{"compound": "ordered Mg0.75Zn0.25O", "space_group": "R-3m, rhombohedral", "method": "rSCAN", "energy of formation [eV/atom]": -2.7}
{"compound": "barium cadmium oxide (BaCd2O3)", "space_group": "P-3m1, trigonal", "method": "MACE-MPA-0 (machine-learned potential)", "energy of formation [eV/atom]": -1.6}
{"compound": "Zr4GaSi", "space_group": "I422", "method": "MS2", "remark": "doubtful: it includes the strain energy of another functional's geometry", "energy of formation [eV/atom]": -0.7}
{"compound": "Y2ScN2", "space_group": "Cm", "method": "PET-OMat-S (machine-learned potential)", "energy of formation [eV/atom]": -1.4}
{"compound": "yttrium ruthenium phosphide (YRu2P2)", "space_group": "I4/mmm, tetragonal", "method": "DFT (r2SCAN)", "energy of formation [eV/atom]": -1.1}
{"compound": "Cd2Pb3S3Te2", "space_group": "R3m, rhombohedral", "method": "MACE-MPA-0 (machine-learned potential)", "energy of formation [eV/atom]": -0.4}
{"compound": "GeHfO8Sn2", "space_group": "Immm, orthorhombic", "method": "LAK", "remark": "doubtful: it includes the strain energy of another functional's geometry", "energy of formation [eV/atom]": -2.4}
{"compound": "MoO10Si2W", "space_group": "P-1, triclinic", "method": "DFT (r2SCAN)", "energy of formation [eV/atom]": -2.5}
{"compound": "Ag2Bi2O2SSe", "space_group": "P4mm, tetragonal", "method": "SevenNet-0+D3(BJ) (machine-learned potential)", "energy of formation [eV/atom]": -0.7}
{"compound": "intermetallic TiTaCd2", "space_group": "P4/mmm, tetragonal", "method": "r²SCAN+rVV10", "energy of formation [eV/atom]": 0.1}
{"compound": "barium calcium tantalate", "space_group": "P-3m1, trigonal", "method": "r²SCAN+D3(BJ)", "energy of formation [eV/atom]": -3.4}
{"compound": "cesium rubidium indium oxide (CsRbIn2O4)", "space_group": "I-4, tetragonal", "method": "DFT (r2SCAN)", "energy of formation [eV/atom]": -1.7}
{"compound": "Sc2InYN4", "space_group": "P4mm", "method": "BEEF-vdW", "energy of formation [eV/atom]": -1.2}
{"compound": "HfNbMo6", "space_group": "P4/mmm", "method": "hybrid DFT (HSE06)", "remark": "doubtful: it includes the strain energy of another functional's geometry", "energy of formation [eV/atom]": 0.0}
{"compound": "Mg3ZrRh4", "space_group": "P4/mmm", "method": "DFT (r2SCAN)", "energy of formation [eV/atom]": -0.7}
{"compound": "NTaTe", "space_group": "R-3m, rhombohedral", "method": "r²SCAN+D3(BJ)", "energy of formation [eV/atom]": -0.9}
{"compound": "Au3Cs3I3KRb2", "space_group": "Cm, monoclinic", "method": "r²SCAN+D3(BJ)", "energy of formation [eV/atom]": -1.1}
{"compound": "FrMnCl3", "space_group": "P63/mmc", "method": "r²SCAN+rVV10", "remark": "not the ground state", "energy of formation [eV/atom]": -2.0}
{"compound": "Cs4Li4SeTe3", "space_group": "I4mm, tetragonal", "method": "PET-MAD-S 1.6 (machine-learned potential)", "energy of formation [eV/atom]": -1.3}
{"compound": "FeRhCoSi", "space_group": "F-43m", "method": "hybrid DFT (HSE06)", "energy of formation [eV/atom]": -0.7}
{"compound": "Ba2GeN4Si", "space_group": "I-4, tetragonal", "method": "PET-OMAD-S+D3(BJ) (machine-learned potential)", "energy of formation [eV/atom]": -1.0}
{"compound": "vanadium phosphide", "space_group": "P-6m2, hexagonal", "observed": "VP (P63/mmc): formation enthalpy = -255.2 kJ/mol (298 K, relative to red phosphorus)", "method": "PET-MAD-S 1.6 (machine-learned potential)", "energy of formation [eV/atom]": -0.9}
{"compound": "ordered WSi0.5Ge0.5", "space_group": "Cmmm, orthorhombic", "method": "DFT (r2SCAN)", "energy of formation [eV/atom]": 0.4}
{"compound": "potassium indium bromide (K2InBr5)", "space_group": "C2, monoclinic", "method": "AM05", "energy of formation [eV/atom]": -1.3}
{"compound": "intermetallic Ti4W", "space_group": "I4/m, tetragonal", "method": "SevenNet-l3i5 (machine-learned potential)", "energy of formation [eV/atom]": -0.1}
{"compound": "intermetallic BaZn3Al4", "space_group": "P4/mmm, tetragonal", "method": "DFT-LDA", "energy of formation [eV/atom]": -0.2}
{"compound": "F3O4PSn3", "space_group": "R3, rhombohedral", "method": "r²SCAN+rVV10", "energy of formation [eV/atom]": -2.2}
{"compound": "intermetallic CaZn3Ga", "space_group": "I4mm, tetragonal", "method": "hybrid DFT (HSE06)", "remark": "doubtful: it includes the strain energy of another functional's geometry", "energy of formation [eV/atom]": -0.3}
{"compound": "calcium magnesium germanide (CaMgGe)", "space_group": "P6_3mc, hexagonal", "method": "DFT (PBEsol)", "energy of formation [eV/atom]": -0.5}
{"compound": "intermetallic Hf6NiAl2", "space_group": "P-62m, hexagonal", "method": "PET-OMat-S (machine-learned potential)", "energy of formation [eV/atom]": -0.3}
{"compound": "Mg2Pb4Se5Te", "space_group": "P3m1, trigonal", "method": "r²SCAN+SOC", "energy of formation [eV/atom]": -0.7}
{"compound": "MgPbSnSe3", "space_group": "P3m1", "method": "PET-MAD-S 1.6 (machine-learned potential)", "energy of formation [eV/atom]": -0.8}